r2SCAN meta-GGA predicts that Ag on N's site in TiTaN2 (space group I41/amd) (an ordered alloy) has an Ag Bader charge of -0.79 e, an Ag site moment, m(Ag) of 0 Bohr magnetons, a defect relaxation volume of 16.1 Å^3, a closest Ag-Ti contact of 2.35 Å, a closest Ag-Ta contact of 2.48 Å and a closest Ag-N contact of 2.86 Å.